Simulation summary

When PdO8ICl in R3 (on the lattice of NiO8ICl) is calculated with r²SCAN+rVV10, the mean nearest-neighbour distance is 1.665 Å and the avg. NN distance at the Pd site (6 neighbors) is 2.169 Å.